Calculated properties

## low-density a-InGaZnO4 model with ρ = 5.24 g·cm⁻³, O atom (bonded to 2 In and 1 Ga at 1.90 to 2.12 Å), defect-free, melt-quenched sample 4
LAK on r²SCAN geometries results
remark: such values missed their lab check; a learned potential made the glass
NQCC C_Q for ¹⁷O: 3.36 MHz